DFT results

the gas-phase protolysis Ga(C2H5)I2 + HI → GaI3 + C2H6 was studied in ωB97X-D3(BJ), where its entropy of reaction at 298 K and 1 bar equals -14.9 J/(mol K) and its zero-point energy difference (products minus reactants) equals 13.2 kJ/mol. the exchange reaction Al(CH3)2Cl(g) + SiCl(CH3)3(g) → Al(CH3)Cl2(g) + Si(CH3)4(g) was studied in ωB97X-D3(BJ), where its entropy of reaction at 298 K and 1 bar equals -20.5 J/(mol K) and its zero-point energy difference (products minus reactants) equals 3.2 kJ/mol. Within ωB97X-D3(BJ), the exchange reaction ScBr3(g) + BCl3(g) → ScBr2Cl(g) + BBrCl2(g) is found to have an entropy of reaction at 298 K and 1 bar of 20.7 J/(mol K) and a zero-point energy difference (products minus reactants) of -0.6 kJ/mol. the gas-phase protolysis Co(EtCp)2 + CH3OH → Co(CH3O)(EtCp) + EtCpH (EtCpH: 1-ethylcyclopentadiene) was studied in ωB97X-D3(BJ), where its entropy of reaction at 298 K and 1 bar equals 63.6 J/(mol K) and its zero-point energy difference (products minus reactants) equals -3.5 kJ/mol.